First-principles data

According to DFT (r2SCAN), LaNiPdAl (P63mc, #186) has an orbital-resolved DOS at EF for La 5d (eV⁻¹ per La atom) of 0.69, an orbital-resolved DOS at EF for La 4f (eV⁻¹ per La atom) of 0.096, an orbital-resolved DOS at EF for Ni 3d (eV⁻¹ per Ni atom) of 0.42, an orbital-resolved DOS at EF for Pd 4d (eV⁻¹ per Pd atom) of 0.16 and an orbital-resolved DOS at EF for Al 3p (eV⁻¹ per Al atom) of 0.62.

According to DFT (r2SCAN), Ba3Mg2Au4 (C2/m, #12) has an orbital-resolved DOS at EF for Ba 5d (eV⁻¹ per Ba atom) of 0.96 and an orbital-resolved DOS at EF for Au 5d (eV⁻¹ per Au atom) of 0.050.

At the DFT (r2SCAN) level, Y3Au7Ga4 (C2/m, #12) shows an orbital-resolved DOS at EF for Y 4d (eV⁻¹ per Y atom) of 0.71, an orbital-resolved DOS at EF for Au 5d (eV⁻¹ per Au atom) of 0.10, an orbital-resolved DOS at EF for Ga 4s (eV⁻¹ per Ga atom) of 0.045 and an orbital-resolved DOS at EF for Ga 4p (eV⁻¹ per Ga atom) of 0.50.

At the DFT (r2SCAN) level, Sr6Cu2N (P21/c, #14) shows an orbital-resolved DOS at EF for Sr 4d (eV⁻¹ per Sr atom) of 0.55, an orbital-resolved DOS at EF for Cu 3d (eV⁻¹ per Cu atom) of 0.033 and an orbital-resolved DOS at EF for N 2p (eV⁻¹ per N atom) of 0.15.

At the DFT (r2SCAN) level, Sc4GeN2S (P-6m2, #187) shows an orbital-resolved DOS at EF for Sc 3d (eV⁻¹ per Sc atom) of 0.50, an orbital-resolved DOS at EF for Ge 4s (eV⁻¹ per Ge atom) of 0.009, an orbital-resolved DOS at EF for Ge 4p (eV⁻¹ per Ge atom) of 0.15, an orbital-resolved DOS at EF for N 2p (eV⁻¹ per N atom) of 0.023 and an orbital-resolved DOS at EF for S 3p (eV⁻¹ per S atom) of 0.032.

According to DFT (r2SCAN), Ba2Ga5Ge (Cmcm) has an orbital-resolved DOS at EF for Ba 5d (eV⁻¹ per Ba atom) of 0.34, an orbital-resolved DOS at EF for Ga 4s (eV⁻¹ per Ga atom) of 0.037, an orbital-resolved DOS at EF for Ga 4p (eV⁻¹ per Ga atom) of 0.22, an orbital-resolved DOS at EF for Ge 4s (eV⁻¹ per Ge atom) of 0.030 and an orbital-resolved DOS at EF for Ge 4p (eV⁻¹ per Ge atom) of 0.30.

At the DFT (r2SCAN) level, Ti8ON4 (P-4m2, #115) shows an orbital-resolved DOS at EF for Ti 3d (eV⁻¹ per Ti atom) of 0.87, an orbital-resolved DOS at EF for O 2p (eV⁻¹ per O atom) of 0.068 and an orbital-resolved DOS at EF for N 2p (eV⁻¹ per N atom) of 0.090.

According to DFT (r2SCAN), AgTaSe3 (Cmcm, #63) has an orbital-resolved DOS at EF for Ag 4d (eV⁻¹ per Ag atom) of 0.010, an orbital-resolved DOS at EF for Ta 5d (eV⁻¹ per Ta atom) of 0.058 and an orbital-resolved DOS at EF for Se 4p (eV⁻¹ per Se atom) of 0.021.

At the r2SCAN+rVV10 level, Rb2Pt2Cd (R-3m, #166) shows an orbital-resolved DOS at EF for Pt 5d (eV⁻¹ per Pt atom) of 0.48 and an orbital-resolved DOS at EF for Cd 4d (eV⁻¹ per Cd atom) of 0.016.

At the DFT (r2SCAN) level, BaPt2Zn9 (I41/amd) shows an orbital-resolved DOS at EF for Ba 5d (eV⁻¹ per Ba atom) of 1.03, an orbital-resolved DOS at EF for Pt 5d (eV⁻¹ per Pt atom) of 0.27 and an orbital-resolved DOS at EF for Zn 3d (eV⁻¹ per Zn atom) of 0.009.

At the DFT (r2SCAN) level, bcc aluminium shows an orbital-resolved DOS at EF for Al 3p (eV⁻¹ per Al atom) of 0.24.

According to DFT (r2SCAN), La4Pt3Te (P63/mmc, #194) has an orbital-resolved DOS at EF for La 5d (eV⁻¹ per La atom) of 0.23, an orbital-resolved DOS at EF for La 4f (eV⁻¹ per La atom) of 0.038, an orbital-resolved DOS at EF for Pt 5d (eV⁻¹ per Pt atom) of 0.019, an orbital-resolved DOS at EF for Te 5s (eV⁻¹ per Te atom) of 0.015 and an orbital-resolved DOS at EF for Te 5p (eV⁻¹ per Te atom) of 0.031.